First-principles data

GGA-PBE gives Si₂GeC in P4̄m2, No. 115 (+1.6% uniaxial strain along [110], other dimensions held) a N(E) within ~0.2 eV of EF of 0.182 states/eV per atom, an average electron speed at the Fermi level of 4.677 10⁵ m/s, a strain energy of 2.227 meV per atom and a stress along the uniaxial loading direction (positive for tension) of 2.808 GPa.

GGA-PBE gives TiMo in Cmmm, No. 65 an atomic volume of 16.0 Å³/atom.